Calculated properties

1. (101)-oriented α-cristobalite SiO2 with a single-silanol surface concentration of 4.9 × 10¹⁴ cm⁻², O atom (in a molecule with no bond to the surface; bonded to B and C; accepting an H bond from O; one of 3 alike) of intact adsorbed B(OEt)3, 0.61 nm⁻² coverage: r²SCAN+rVV10 d_O-B 1.37 Å, d_O-C 1.45 Å, H-bond distance as acceptor, measured to the H on the donor O 1.72 Å, height above the topmost non-hydrogen atom of the adsorbate-free surface 2.1 Å
2. GaF3 in the amorphous phase, reaction Ga* + 3 F* + H(Me2amd)(g) → Ga vacancy + GaF2(Me2amd)(g) + HF(g) (Me2amd = N,N'-dimethylacetamidinate) at a top Ga atom (originally bonded to 5 F), surface area of 1.39 nm² per cell: rev-vdW-DF2//r²SCAN+rVV10 (remark: r2SCAN+rVV10 missed its lab check on which materials etch; one site of one small amorphous model) overall reaction energy per atom removed 1.78 eV
3. Ga7AlAs8 (F-43m), C_As center, ordered alloy, 16e site, 1 Al + 3 Ga neighbours at a mean 2.45 Å: DD-RSH-CAM + a hydrogenic model with r²SCAN's band mass (remark: spin-orbit coupling matters here, and is left out; this method missed its lab check) charge-state transition level (1-/0) referenced to the VBM 0.04 eV, charge-state transition level (1-/0) under the CBM 1.67 eV
4. bilayer of SnSSe (S-Sn-Se from the bottom) on GaSe in AbbA AbC stacking, atomic planes listed from the bottom, A/B/C for anions, layers strained to share one in-plane unit cell: r²SCAN+rVV10 (remark: not checked against measurements) ΔE relative to the AbbA BcA configuration 75.97 meV per unit cell, interlayer spacing d (between the facing atomic planes) 3.858 Å, potential step (top vacuum minus bottom vacuum) 280.1 mV
5. clean (-111)-oriented monoclinic ZrO2 surface, C atom (bonded to 2 C and F, and to Zr of the surface) of intact adsorbed hexafluorobutadiene, 0.75 nm⁻² coverage: PBEsol ΔSCF on r²SCAN+rVV10 geometries (remark: not checked against measurements; at best metastable, as a reacted form is lower) core-level C 1s binding-energy shift relative to C bonded to 2 C and F in gaseous C4F6 -3.01 eV
6. 4H-SiC (P63mc), C on Si's site next to Cl on C's site, on the hexagonal site of C and the quasi-cubic site of Si, net spin 0 μB at charge +1 and 1 μB at charge 0: r²SCAN (remark: depends on the cell's size; from an extrapolated curve; such values missed their lab check) reorganization energy in charge state 0, from the optimized geometry of charge state +1 0.55 eV, Huang–Rhys factor S for relaxation in charge state 0 from the geometry of charge state +1 11
7. isolated Mn adatom at the A step of stepped Os(0001) (square microfacet): transition-state theory on RPBE with r²SCAN+rVV10's prefactor (remark: the same calculation in r2SCAN+rVV10 missed its lab check on barriers) step-edge diffusion hop rate per path along the lower side of the step at 25 °C 200 s⁻¹, step-edge diffusion hop rate per path along the lower side of the step at 100 °C 24000 s⁻¹, step-edge diffusion hop rate per path along the lower side of the step at 250 °C 5.8e+06 s⁻¹, step-edge diffusion hop rate per path along the lower side of the step at 400 °C 1.2e+08 s⁻¹
8. wurtzite GaN (P63mc), Cd on Ga's site next to interstitial Ga, charge 0, atom: Ga with 3 N at 1.93 to 2.07 Å, 5 Ga at 2.27 to 2.59 Å and 1 Cd at 2.71 Å, part of the defect: r²SCAN ΔSCF (remark: such values missed their lab check, which had only other elements) EB(Ga 2p) − EB(Ga 2p, perfect crystal) 0.08 eV, initial-state component of the gallium 2p XPS chemical shift, referenced to the defect-free host 0.62 eV, final-state relaxation contribution to the Ga 2p BE shift from the perfect-lattice value -0.54 eV
9. unsupported 6-cation-layer (010) slab cleaved from ferroelectric o-HfO2 (Pca21), polar axis c, 2×1 cell, bare, doped with 2 N for O and 1 O vacancy per 53 Å² cell, dopants in the second cation layer at the face with the higher vacuum level before doping: r²SCAN+rVV10 (remark: not checked against measurements) mean change in the vectors of bonds distant from the dopant sites 0.10 Å
10. Si-O bond cleavage in SiF3-OH by H2PO4⁻ in aqueous solution, 3 added explicit waters, c(etchant) = 1 mol/L, along the associative path: B3LYP-D4/C-PCM (remark: this method missed its lab check) ΔG at 25 °C from the lower to the upper of the two points defining the ωB97M-V barrier 43.6 kJ mol⁻¹
11. Ni3Al (Pm-3m), interstitial N, most stable site, N next to 6 Ni: r²SCAN (remark: run without spin, though r2SCAN would give the crystal moments) N LVM energy (lowest of 3 modes, fixed host) 80 meV, N vibrational energy ħω (middle of three modes, frozen host lattice) 80 meV, ħω_max of the three N modes (fixed host) 80 meV
12. (0001) surface of β-Si3N4 covered with NH2 (6.0 nm⁻²) and NH (6.0 nm⁻²), reaction N-Ta(NH2)2(NMe2)2* + NH3 → N-Ta(NH2)3(NMe2)* + HNMe2 (co-reactant's ligand exchange; following N-H* + Ta(NMe2)5 → N-Ta(NMe2)4* + HNMe2 and then N-Ta(NMe2)4* + NH3 → N-Ta(NH2)(NMe2)3* + HNMe2 and then N-Ta(NH2)(NMe2)3* + NH3 → N-Ta(NH2)2(NMe2)2* + HNMe2; the grafted Ta is bonded to one NH of the surface), in-plane supercell area of 1.50 nm²: transition-state theory on RPBE//r²SCAN+rVV10 (remark: r2SCAN+rVV10 missed its lab check on barriers) lg(r/s⁻¹) per vacant site for reaction from the gas phase at 100 °C and 1 Torr -13.0, lg(r/s⁻¹) per vacant site for reaction from the gas phase at 200 °C and 1 Torr -9.9, lg(r/s⁻¹) per vacant site for reaction from the gas phase at 300 °C and 1 Torr -7.8, lg(r/s⁻¹) per vacant site for reaction from the gas phase at 400 °C and 1 Torr -6.3
13. non-crystalline Al2O3 layer over a non-crystalline InGaZnO4 underlayer, O atom (bonded to 3 Al at 1.77 to 1.88 Å; 4.1 Å from the defect's centre; 3.7 Å into the amorphous Al2O3 from the interface) at an O vacancy with added 2 F (charge 0; 2.4 Å into the amorphous Al2O3 from the interface) in a stack: PBEsol ΔSCF on HSE06 geometries (remark: atoms' shifts narrowly missed their lab check; one small model of the interface) ΔBE (O 1s, same atom, with defect minus without) 0.50 eV, O 1s core-level shift in the initial-state approximation, with respect to the same atom in the absence of the defect 0.69 eV, final-state component of the O 1s CLS vs. the same atom in the defect-free cell -0.19 eV
14. splitting of surface-bound CH3CH(CH3)OH into surface-bound CH3CH(CH3)O and H on the iridium (111) surface already carrying 1.9 ethylcyclopentadienyl ligands per square nanometer, in-plane cell area 1.61 nm²: harmonic transition-state theory on rev-vdW-DF2 (remark: this method missed its lab check on clean surfaces' barriers; may be too fast, as any rise to the separated fragments isn't counted) log₁₀ of the forward rate constant kf (s⁻¹) at 200 °C 8.4, log₁₀ of the forward rate constant kf (s⁻¹) at 300 °C 9.0, log₁₀ of the forward rate constant kf (s⁻¹) at 400 °C 9.5
15. glassy Hf2Si2O5N2, reaction Si-O + HCl → Si-Cl + H-O of one molecule with one Si-O bond, for one 1.61 Å Si–O bond selected for low transition-state energy, attacked Si coordinated by 3 O and 1 N, leaving O by 2 Si, Si–O–Si angle 176°: PBE0-D3(BJ) on r²SCAN+rVV10 geometries (remark: a learned potential made the glass; the attacked bond doesn't fully break) calculated Eg(Γ) of the product cell 5.00 eV
16. amorphous oxide with a metal composition of In:Ga:Zn = 3:2:1, H on metal at interstitial H (charge -1): LAK on r²SCAN geometries (remark: such values missed their lab check, which had only other elements; a learned potential made the glass; some sites aren't minima in HSE06; some sites include a lasting rearrangement of the glass; most sites probably have a lower form) magnitude of the ²H quadrupole coupling constant C_Q (e²qQ/h), mean of 4 sites bonded to 1 In and 1 Ga 0.066 MHz, magnitude of the ²H quadrupole coupling constant C_Q (e²qQ/h), mean of 7 sites bonded to 1 In and 1 Zn 0.064 MHz
17. non-crystalline Ga2O3, O atom (neighbours Ga at 1.87 Å (which has 4 O), Ga at 1.91 Å (4 O), Ga at 1.92 Å (3 O); 3.22 Å from the defect) at an O vacancy (charge 0; the missing O was bonded to 3 Ga; nearest metals Ga at 1.4 Å, Ga at 1.7 Å, Ga at 2.5 Å, Ga at 3.3 Å and Ga at 3.4 Å): r²SCAN ΔSCF (remark: not checked against measurements; a learned potential made the glass) XPS chemical shift ΔEb of the O 1s level relative to its mean in the defect-free film 0.13 eV
18. Si(100)-(2×1), with one OH and one H on each dimer, and every OH on the same side of the row, band of the Mo-O stretch of O bonded to Mo (one mode per cell) at the reacting site after the step O-H* + O-MoO2Cl* → (O)2MoO2* + HCl (earlier: MoO2Cl2 binds at O-H and loses Cl as HCl), 1.2 nm² cell: r²SCAN+rVV10 (remark: the product may have lower forms) harm. freq. 1018 cm⁻¹, ω_harm (D in place of H) 1018 cm⁻¹
19. initial intermediate of aqueous cleavage of the Si-Ge bond in Si(GeH3)2(OH)-GeH3, a cluster model for SiGe, by HF together with H3O⁺, 3 further explicit waters, etchant at 1 mol/L, its parts already together, associative path; at this point: adduct: B3LYP-D4/C-PCM length of the Si–Ge bond to the leaving group 2.395 Å, new Si–F bond length 1.795 Å, angle subtended at the central atom by the added group and the leaving group 94 deg
20. amorphous ternary oxide containing gallium and zinc in a mole ratio of 5 to 1, O atom (bonded to 2 Ga and 1 Zn; 3.05 Å from the defect) at interstitial H (charge -1; as a hydroxyl; nearest metals Ga at 2.3 Å, Zn at 2.4 Å, Ga at 2.6 Å, Ga at 3.1 Å and Zn at 3.2 Å): HSE06 on r²SCAN geometries (remark: such values missed their lab check; a learned potential made the glass; metals trap two of the electrons) NQCC C_Q for ¹⁷O 4.80 MHz
21. bilayer of SnSSe (S-Sn-Se from the bottom) in AbC BaC stacking, stacking listed bottom to top, anions in uppercase: LDA (remark: not checked against measurements) calculated bandgap 0.72 eV
22. atomic H coadsorbed with 12.5 preadsorbed CO per nm² on Mo(110), in-plane cell area 1.12 nm²: RPBE//rev-vdW-DF2 (remark: the same calculation in rev-vdW-DF2 missed its lab check on clean surfaces) ΔE_form, H2(g) reference -0.12 eV, change in adsorption energy relative to the clean surface (positive = weaker binding) 0.46 eV
23. solid Os(C8H10O)(acac)2 (C8H10O has SMILES C1=CC2CC=CC(C1)O2), hypothetical molecular crystal isostructural with its ruthenium counterpart, space group P-1, 2 formula units per primitive cell: r²SCAN-D4//rev-vdW-DF2 (remark: the same calculation in rev-vdW-DF2 missed its lab check on differences between like compounds) sublimation energy at 0 K without ZPE 134.3 kJ mol⁻¹, molar enthalpy of sublimation at T = 298 K 128.1 kJ mol⁻¹, DFT-D4 dispersion term in the electronic sublimation energy 86.7 kJ mol⁻¹
24. bare Ru(0001) surface, C atom (bonded to 2 H and 2 C, and to Ru of the surface) of intact adsorbed CpH, 0.99 nm⁻² coverage: RPBE ΔSCF on r²SCAN+rVV10 geometries (remark: its lab check passed, but had no case like this) BE(C 1s) relative to the Fermi edge with single-line experimental calibration 284.78 eV